{"compound": "YAgSi", "space_group": "P-62m", "method": "r²SCAN", "orbital-resolved DOS at EF for Y 4d (eV⁻¹ per Y atom)": 0.24, "orbital-resolved DOS at EF for Ag 4d (eV⁻¹ per Ag atom)": 0.021, "orbital-resolved DOS at EF for Si 3p (eV⁻¹ per Si atom)": 0.10}